First-principles data

[r²SCAN with HSE06 band edges] ordered Hf0.5Zr0.5O2 [Cmmm, no. 65], As dopant on an O site, site 4g, first coordination shell of 1 Hf and 2 Zr, d_avg = 2.10 Å (remark: a further charge may be stable; this method missed its lab check): highest stable charge state = 5 e, lowest stable net charge = -1 e
[DD-RSH-CAM] tetragonal PbTiO3 [P4mm], F on O's site, on the 1b site with 1 Ti neighbours at a mean 1.76 Å (remark: a further charge may be stable; this method missed its lab check): highest stable charge state = 1 e, lowest stable net charge = 0.00 e
[DFT-HSE06] GeSi3 [P-4m2], interstitial Na, an ordered alloy (remark: a lower state may be missing; this method missed its lab check): highest stable charge state = 1 e, lowest stable net charge = 0.00 e
[DFT-HSE06] zinc telluride (ZnTe), interstitial Cu atom (remark: a lower state may be missing; a further charge may be stable; this method missed its lab check): highest stable charge state = 1 e
[r²SCAN+rVV10 with HSE06 band edges] indium monoarsenide (InAs), S dopant on an As site (remark: a further charge may be stable; this method missed its lab check): highest stable charge state = 1 e, lowest stable net charge = 0.00 e
[DD-RSH-CAM] ordered In0.125Al0.875N [Cm, no. 8], Mo dopant on an In site, alloy with an ordered atomic arrangement: highest stable charge state = 3 e, lowest stable net charge = -1 e
[DD-RSH-CAM] C [Fd-3m], In on C's site (remark: this method missed its lab check): highest stable charge state = 1 e, lowest stable net charge = -1 e
[r²SCAN with HSE06 band edges] ZrO2 [P42/nmc], interstitial B (remark: a lower state may be missing): highest stable charge state = 3 e, lowest stable net charge = -1 e
[DD-RSH-CAM] ordered Ga0.125Al0.875N [Cm, no. 8], Ru dopant on a Ga site, alloy with an ordered atomic arrangement: highest stable charge state = 3 e, lowest stable net charge = -2 e
[DFT-HSE06] zinc-blende InP [F-43m], interstitial Co (remark: a lower state may be missing; a further charge may be stable; this method missed its lab check): highest stable charge state = 2 e, lowest stable net charge = 0.00 e
[r²SCAN with HSE06 band edges] magnesium monoxide (MgO), interstitial Cu atom (remark: a lower state may be missing; a further charge may be stable): highest stable charge state = 2 e, lowest stable net charge = 0.00 e
[DFT-HSE06] 3C-carborundum, I dopant on a C site (remark: a further charge may be stable): highest stable charge state = 3 e, lowest stable net charge = 0.00 e
[DD-RSH-CAM] α-TeO2 [P41212], H on O's site (remark: this method missed its lab check): highest stable charge state = 1 e, lowest stable net charge = -1 e
[DFT-HSE06] ordered Sc0.125Al0.875N [Cm, no. 8], Zr dopant on an Al site, chemically ordered alloy, 2a site, 4 N neighbors, mean bond length 1.91 Å (remark: this method missed its lab check): highest stable charge state = 1 e, lowest stable net charge = -1 e
[r²SCAN with HSE06 band edges] zinc-blende Ge0.5Si0.5 [F-43m, no. 216], vanadium dopant on a Ge site (remark: a further charge may be stable; this method missed its lab check): highest stable charge state = 0.00 e, lowest stable net charge = -1 e
[DFT-HSE06] IGZO (ZnInGaO4) [R3m, no. 160], Ce dopant on a Ga site (remark: a further charge may be stable; not checked against measurements): highest stable charge state = 1 e, lowest stable net charge = 0.00 e
[r²SCAN with HSE06 band edges] anatase titanium(IV) oxide [I41/amd, no. 141], Se dopant on an O site (remark: a further charge may be stable): highest stable charge state = 6 e, lowest stable net charge = 0.00 e
[DD-RSH-CAM] α-trisilicon tetranitride [P31c, no. 159], As dopant on a Si site, at the 6c position, 4 × N at ⟨d⟩ = 1.74 Å (remark: a further charge may be stable; this method missed its lab check): highest stable charge state = 1 e, lowest stable net charge = -3 e
[DD-RSH-CAM] indium mononitride (InN), Ge dopant on an In site (remark: a further charge may be stable; this method missed its lab check): highest stable charge state = 1 e, lowest stable net charge = 0.00 e
[r²SCAN with HSE06 band edges] zinc monoxide (ZnO), interstitial Cl atom (remark: a lower state may be missing): highest stable charge state = 1 e, lowest stable net charge = -1 e
[DD-RSH-CAM] cubic boron monoarsenide [F-43m, no. 216], Ni dopant on a B site (remark: this method missed its lab check): highest stable charge state = 1 e, lowest stable net charge = -1 e
[DFT-HSE06] wurtzite GaN [P63mc], interstitial Mg (remark: a further charge may be stable; a lower state may be missing; this method missed its lab check): highest stable charge state = 2 e, lowest stable net charge = 0.00 e
[DD-RSH-CAM] normal spinel magnesium aluminium oxide, B dopant on a Mg site (remark: a lower state may be missing; a further charge may be stable; this method missed its lab check): highest stable charge state = 1 e, lowest stable net charge = -1 e
[DD-RSH-CAM] α-tin(II) oxide [P4/nmm, no. 129], interstitial W atom (remark: a lower state may be missing; this method missed its lab check): highest stable charge state = 1 e, lowest stable net charge = 0.00 e
[DFT-HSE06] tetragonal barium titanium oxide [P4mm, no. 99], Al dopant on a Ba site (remark: the perfect host is probably unstable at 0 K; a further charge may be stable; this method missed its lab check): highest stable charge state = 1 e, lowest stable net charge = 0.00 e
[DD-RSH-CAM] m-hafnium dioxide, In dopant on a Hf site (remark: a further charge may be stable; this method missed its lab check): highest stable charge state = 3 e
[r²SCAN with HSE06 band edges] rutile GeO2 [P42/mnm], Zr on Ge's site: highest stable charge state = 1 e, lowest stable net charge = 0.00 e
[DFT-HSE06] β-moly disilicide [P6222, no. 180], B dopant on a Si site (remark: this method missed its lab check): highest stable charge state = 0.00 e, lowest stable net charge = -1 e
[r²SCAN with HSE06 band edges] cubic yttrium(III) oxide [Ia-3, no. 206], Ru dopant on an Y site, site 8a, first coordination shell 6 × O, average site–O distance 2.28 Å (remark: a charge may not be stable; the carriers may be the host's own; a further charge may be stable): highest stable charge state = 4 e, lowest stable net charge = -4 e
[DD-RSH-CAM] α-arsenic(III) selenide, interstitial Mg atom (remark: a further charge may be stable; a lower state may be missing; this method missed its lab check): highest stable charge state = 2 e, lowest stable net charge = 0.00 e
[r²SCAN with HSE06 band edges] monoclinic gallia, B dopant on a Ga site, 4i site, CN = 4 (O), mean d = 1.85 Å: highest stable charge state = 1 e, lowest stable net charge = 0.00 e
[r²SCAN with HSE06 band edges] cubic strontium titanium oxide, F dopant on an O site (remark: a further charge may be stable; this method missed its lab check): highest stable charge state = 1 e, lowest stable net charge = 0.00 e